With SevenNet-l3i5+D3(BJ) (machine-learned potential), we obtain for trigonal hafnium titanium sulfide HfTiS4 (P-3m1) an elastic stiffness coefficient c44 of 19.39 GPa and a Voigt-Reuss-Hill Poisson ratio ν_VRH of 0.206. With DFT-PBEsol, we obtain for tetragonal tungsten molybdenum oxide W3MoO12 (P4) a cell volume per atom of 13.5 Å3/atom.